## 8-formula-unit perovskite CaTiO3 cell containing 1 Ti in place of Ca and 1 vacant Ca site, lowest arrangement found, stress-free
HSE06 on r2SCAN+rVV10 geometries results
remark: not checked against measurements
energy relative to 0.75 perovskite CaTiO3 + 0.375 rutile TiO2: 179.5 meV per formula unit

## YAl3N4 (Cm, No. 8), oxygen interstitial (O_{i}), an ordered alloy
r2SCAN with HSE06 band edges results
remark: a lower state may be missing; such peaks were too low in GaN
peak emission energy E_em for hole capture at charge -2 (if radiative): 1.29 eV

## the reaction SiH2Br2* → SiH2Br* + Br* on Si-terminated tetragonal MoSi2(112)
RPBE//rev-vdW-DF2 results
apparent activation energy relative to the gas-phase reactant: 0.49 eV

## amorphous multicomponent oxide with In, Ga and Zn cations in a mole ratio of 2:2:1, O atom (bonded to 3 In and 1 Ga; 3.91 Å from the defect) at interstitial H (charge +1; as a hydroxyl; nearest metals In at 2.3 Å, Ga at 2.6 Å, In at 2.6 Å, In at 2.7 Å and Ga at 2.9 Å)
r²SCAN results
remark: not checked against measurements; a learned potential made the glass; without the cell's charged background, about 0.2 eV higher per unit of positive charge; with the core hole its sign may differ
initial-state ΔBE(O 1s) vs. the O mean in the defect-free film: 0.45 eV
ΔE_B(O 1s, initial state) with respect to the same site in the defect-free cell: 0.15 eV